First-principles data

Task: estimate the PET-OMat-S (machine-learned potential) result for B3NP2 in P3m1.
Answer: modulus of rigidity (Hill average) 145.5 GPa, polycrystalline Young's modulus (Hill) 346.4 GPa, elastic stiffness coefficient c11 348.4 GPa, elastic stiffness coefficient c12 110.7 GPa, elastic stiffness coefficient c13 68.25 GPa and elastic stiffness coefficient c33 497.6 GPa

Task: estimate the PBEsol result for ScInCS in P2/m (+1.5% uniaxial strain along [001], other dimensions held).
Answer: average DOS within approximately ±0.2 eV of the Fermi level 0.157 states/eV per atom, E_strained − E_unstrained 2.006 meV/atom and uniaxial stress σ (positive in tension) 3.065 GPa